[PBEsol ΔSCF on r²SCAN+rVV10 geometries] α-cristobalite SiO2(101) surface with 4.9 single silanol groups per nm², C atom (in a molecule with no bond to the surface; bonded to H, N and C; one of 2 alike) of intact adsorbed pyrrole, adsorbed at a surface density of 0.61 × 10¹⁴ per cm² (remark: its lab check passed, but had no case like this): C 1s core-level binding energy (CLBE, from the surface's pre-adsorption vacuum level, aligned to one measured peak) = 290.68 eV